r²SCAN run on Sc2TaRh9 (P4/mmm), neutral vacant Ta site (VTa), cell size N_atoms = 48 finished: near-Fermi-level density of states (DOS, window half-width ≈ 0.4 eV) = 0.881 states/eV per atom
r²SCAN run on LiCd2GaTe4 (I-42m) finished: formation energy = -0.66 eV atom⁻¹
rMS-RPBEl run on V2WCr3 (Cmmm), (100) surface, 6.2 Å film (remark: doubtful: it includes the strain energy of another functional's geometry) finished: surface energy γ = 3.37 J/m^2
GGA-PBEsol run on Mg4Pt2GaSi (P-6m2), neutral Pt-on-Ga antisite, 32-atom cell, from the pure elements (remark: doubtful) finished: defect formation enthalpy ΔHf = 1.12 eV
r²SCAN run on Sr2TeH2 (I4/mmm), (100) slab, film thickness 12.3 Å finished: theoretical minimum direct band gap = 0.587 eV
r²SCAN run on TlSbTeO6 (P312), (11-20) surface, 10.6 Å film finished: theoretical electronic band gap = 2.65 eV
HSE12 run on La4N2O3 (C2/m), (010) slab, film thickness 3.7 Å finished: conduction band minimum below the vacuum level = 1.16 eV
GGA-PBEsol run on SnS (I4/m), (100) surface, 5.5 Å film finished: surface energy γ = 0.11 J/m^2
PET-MAD-S 1.6 (machine-learned potential) run on V2ZnN (P6_3/mmc), (10-10) slab, film thickness 9.9 Å finished: surface energy γ = 2.58 J/m^2
HSE06 run on HgPbO3 (R-3), (11-20) slab, film thickness 5.8 Å finished: ionization potential = 7.81 eV
r²SCAN run on AgCu3, (110) film, about 8 Å thick ({100} on the underlying cubic axes), with In for the outermost Ag finished: WF = 4.49 eV
HISS+SOC run on Tl4InBr5 (I4/m), (110) slab, film thickness 14.6 Å finished: conduction band minimum below the vacuum level = 2.88 eV
GGA-PBEsol run on Ti3Ni2 (P4/mmm), (101) surface, 8.7 Å film finished: near-Fermi-level density of states (DOS, window half-width ≈ 0.2 eV) = 1.239 states/eV per atom, electron spin polarization in an energy window around EF = 3.50 %, largest single-site spin moment (m_max) = 0.901 μ_B
HSE03 run on InGaSe3 (C2/m), 2D slab, thickness 1 layer finished: conduction band minimum below the vacuum level = 4.75 eV
r²SCAN run on Hf6Rh8NiPt (I4/mmm) finished: cell volume per atom = 16.1 Å³ per atom
r²SCAN run on Al2SSe2 (I4_1md), neutral vacant Al site (VAl), cell size N_atoms = 30 finished: mean radial shift ⟨Δr⟩ of the defect's first neighbours (negative if inward) = -0.303 Å, maximum host-atom displacement Δr_max = 0.997 Å